DFT results

At the HISS level, the Ir interstitial (Irᵢ) in quartz (silicon dioxide) (P3₂21) (total magnetic moment 0 μB for q = -1 and 1 μB for q = -2, metastable configuration at q = -2) (remark: such values missed their lab check) shows an energy released on relaxing charge state -1 from the equilibrium geometry of charge state -2 to its own of 1.67 eV.

At the HISS level, a Se atom occupying an O lattice site (SeO) in monoclinic hafnium dioxide (oxygen site having 3 hafnium neighbours, mean distance 2.08 Å, excess of spin-up over spin-down worth 0 μB at charge +4 and 1 μB at charge +3, charge +4 relaxed to a metastable form) (remark: it has rearranged away from the named sites; one charge is never the lowest (negative U); such values missed their lab check) shows an energy released on relaxing charge state +4 from the equilibrium geometry of charge state +3 to its own of 2.16 eV, a Huang–Rhys factor for lattice relaxation after the charge-state change +3 → +4, evaluated in charge state +4 of 42, an effective phonon frequency ħΩ for charge state +4 in the +4/+3 configuration coordinate diagram of 49 meV, an energy released on relaxing charge state +3 from the equilibrium geometry of charge state +4 to its own of 2.02 eV, a Huang–Rhys factor for lattice relaxation after the charge-state change +4 → +3, evaluated in charge state +3 of 77 and an effective phonon frequency ħΩ for charge state +3 in the +4/+3 configuration coordinate diagram of 24 meV.

At the r²SCAN level, a Rh atom occupying an Al lattice site (RhAl) in α-aluminium oxide (R3̄c) (M_tot = 2 μ_B at q = +2, M_tot = 1 μ_B at q = +1) (remark: from an extrapolated curve; such values missed their lab check) shows an energy released on relaxing charge state +2 from the equilibrium geometry of charge state +1 to its own of 0.71 eV and a Huang–Rhys factor for lattice relaxation after the charge-state change +1 → +2, evaluated in charge state +2 of 8.5.

According to DD-r2SCAN, a P atom occupying an O lattice site (PO) in indium gallium zinc oxide (P2/m) (ordered cation arrangement, at the O site with 3 In and 1 Zn nearest neighbours, mean distance 2.12 Å, net magnetization 0 μB in charge state +7 and 1 μB in charge state +6, metastable structure in charge state +6) (remark: it has rearranged away from the named sites; one charge is never the lowest (negative U); an unsure charge correction; from an extrapolated curve; such values missed their lab check) has an energy released on relaxing charge state +6 from the equilibrium geometry of charge state +7 to its own of 1.08 eV and a Huang–Rhys factor for lattice relaxation after the charge-state change +7 → +6, evaluated in charge state +6 of 48.